DFT results

compound & case & method & remark & result \\
\hline
Sc + Te system (two neutral atoms in free space) & lowest state found, impact parameter b = 0, vs. Ecm & scalar-relativistic ωB97M-V & not checked against measurements & r_min at 1 eV 1.960 Å; r_min at 3 eV 1.879 Å; r_min at 10 eV 1.702 Å; r_min at 30 eV 1.457 Å; r_min at 100 eV 1.148 Å; r_min at 300 eV 0.864 Å \\
N + Xe system (two neutral atoms in free space) & lowest state found, impact parameter b = 0, vs. Ecm & scalar-relativistic PBE0 & not checked against measurements & r_min at 1000 eV 0.4599 Å; r_min at 3000 eV 0.2939 Å \\
Ti + W system (two neutral atoms in free space) & lowest state found, impact parameter b = 0, vs. Ecm & scalar-relativistic CCSD(T) & not checked against measurements; lacks spin-orbit coupling, which matters here & r_min at 10 eV 1.430 Å; r_min at 30 eV 1.263 Å; r_min at 100 eV 1.043 Å \\
Zn + Nb system (two neutral atoms in free space) & lowest state found, impact parameter b = 0, vs. Ecm & scalar-relativistic Hartree-Fock & not checked against measurements & r_min at 1000 eV 0.609 Å; r_min at 3000 eV 0.4301 Å \\
Zn + Sb system (two neutral atoms in free space) & lowest state found, impact parameter b = 0, vs. Ecm & scalar-relativistic PBE0 & not checked against measurements & r_min at 1000 eV 0.635 Å; r_min at 3000 eV 0.4571 Å \\
an isolated pair of neutral Ne and Ga atoms & lowest electronic state found, head-on collision, by centre-of-mass energy & scalar-relativistic CCSD(T) & not checked against measurements & r_min at 3000 eV 0.2782 Å \\
P + Zr system (two neutral atoms in free space) & lowest state found, impact parameter b = 0, vs. Ecm & scalar-relativistic r2SCAN & not checked against measurements & r_min at 300 eV 0.771 Å; r_min at 1000 eV 0.525 Å; r_min at 3000 eV 0.3517 Å \\
an isolated pair of neutral B and Ca atoms & lowest electronic state found, head-on collision, by centre-of-mass energy & scalar-relativistic Hartree-Fock & not checked against measurements & r_min at 1000 eV 0.3028 Å; r_min at 3000 eV 0.176 Å \\
Zr + Xe system (two neutral atoms in free space) & lowest state found, impact parameter b = 0, vs. Ecm & scalar-relativistic r2SCAN & not checked against measurements; r2SCAN's free Zr atom has a configuration that isn't the lowest in CCSD(T) & r_min at 1 eV 2.502 Å; r_min at 3 eV 2.251 Å; r_min at 10 eV 1.932 Å; r_min at 30 eV 1.619 Å; r_min at 100 eV 1.278 Å \\
V + Lu system (two neutral atoms in free space) & lowest state found, impact parameter b = 0, vs. Ecm & scalar-relativistic ωB97M-V & not checked against measurements & r_min at 1 eV 1.947 Å; r_min at 3 eV 1.751 Å; r_min at 10 eV 1.518 Å; r_min at 30 eV 1.298 Å; r_min at 100 eV 1.045 Å; r_min at 300 eV 0.831 Å \\
an isolated pair of neutral Ni and Br atoms & lowest electronic state found, head-on collision, by centre-of-mass energy & scalar-relativistic PBE0 & not checked against measurements & r_min at 1 eV 1.650 Å; r_min at 3 eV 1.581 Å; r_min at 10 eV 1.435 Å; r_min at 30 eV 1.240 Å; r_min at 100 eV 0.999 Å; r_min at 300 eV 0.795 Å \\
an isolated pair of neutral V and Cs atoms & lowest electronic state found, head-on collision, by centre-of-mass energy & scalar-relativistic Hartree-Fock & not checked against measurements & r_min at 3000 eV 0.4377 Å \\
an isolated pair of neutral Ru and La atoms & lowest electronic state found, head-on collision, by centre-of-mass energy & scalar-relativistic LDA & not checked against measurements & r_min at 1 eV 1.624 Å; r_min at 3 eV 1.592 Å; r_min at 10 eV 1.513 Å; r_min at 30 eV 1.378 Å; r_min at 100 eV 1.173 Å; r_min at 300 eV 0.960 Å \\
an isolated pair of neutral Pt and Pb atoms & lowest electronic state found, head-on collision, by centre-of-mass energy & scalar-relativistic ωB97M-V & not checked against measurements & r_min at 300 eV 1.057 Å; r_min at 1000 eV 0.802 Å; r_min at 3000 eV 0.602 Å \\
an isolated pair of neutral Ne and Y atoms & lowest electronic state found, head-on collision, by centre-of-mass energy & scalar-relativistic Hartree-Fock & not checked against measurements & r_min at 1 eV 2.137 Å; r_min at 3 eV 1.807 Å; r_min at 10 eV 1.502 Å; r_min at 30 eV 1.220 Å; r_min at 100 eV 0.910 Å; r_min at 300 eV 0.684 Å \\
an isolated pair of neutral Mo atoms & lowest electronic state found, head-on collision, by centre-of-mass energy & scalar-relativistic MP2 & not checked against measurements; less sure, as one determinant describes the pair poorly & r_min at 100 eV 1.105 Å; r_min at 300 eV 0.901 Å \\
an isolated pair of neutral Ca and Y atoms & lowest electronic state found, head-on collision, by centre-of-mass energy & scalar-relativistic LDA & not checked against measurements & r_min at 1 eV 2.173 Å; r_min at 3 eV 1.943 Å; r_min at 10 eV 1.656 Å; r_min at 30 eV 1.379 Å; r_min at 100 eV 1.070 Å; r_min at 300 eV 0.813 Å \\
Ne + Rb system (two neutral atoms in free space) & lowest state found, impact parameter b = 0, vs. Ecm & scalar-relativistic ωB97M-V & not checked against measurements & r_min at 1 eV 2.142 Å; r_min at 3 eV 1.862 Å; r_min at 10 eV 1.542 Å; r_min at 30 eV 1.227 Å; r_min at 100 eV 0.906 Å; r_min at 300 eV 0.681 Å \\
H + I system (two neutral atoms in free space) & lowest state found, impact parameter b = 0, vs. Ecm & scalar-relativistic ωB97M-V & not checked against measurements & r_min at 1 eV 1.159 Å; r_min at 3 eV 1.098 Å; r_min at 10 eV 0.965 Å; r_min at 30 eV 0.781 Å; r_min at 100 eV 0.544 Å; r_min at 300 eV 0.3615 Å \\
Rb + Nb system (two neutral atoms in free space) & lowest state found, impact parameter b = 0, vs. Ecm & scalar-relativistic MP2 & not checked against measurements; less sure, as one determinant describes the pair poorly & r_min at 1 eV 2.290 Å; r_min at 3 eV 2.034 Å \\
Co + In system (two neutral atoms in free space) & lowest state found, impact parameter b = 0, vs. Ecm & scalar-relativistic ωB97M-V & not checked against measurements & r_min at 1 eV 1.982 Å; r_min at 3 eV 1.850 Å; r_min at 10 eV 1.619 Å; r_min at 30 eV 1.373 Å; r_min at 100 eV 1.097 Å; r_min at 300 eV 0.847 Å \\
Ru + Au system (two neutral atoms in free space) & lowest state found, impact parameter b = 0, vs. Ecm & scalar-relativistic Hartree-Fock & not checked against measurements & r_min at 1 eV 2.181 Å; r_min at 3 eV 2.018 Å; r_min at 10 eV 1.775 Å; r_min at 30 eV 1.510 Å; r_min at 100 eV 1.214 Å; r_min at 300 eV 0.974 Å \\
an isolated pair of neutral Cu and Tc atoms & lowest electronic state found, head-on collision, by centre-of-mass energy & scalar-relativistic ωB97M-V & not checked against measurements & r_min at 1000 eV 0.606 Å; r_min at 3000 eV 0.4309 Å \\
Na + Al system (two neutral atoms in free space) & lowest state found, impact parameter b = 0, vs. Ecm & scalar-relativistic LDA & not checked against measurements & r_min at 1000 eV 0.3438 Å; r_min at 3000 eV 0.2104 Å \\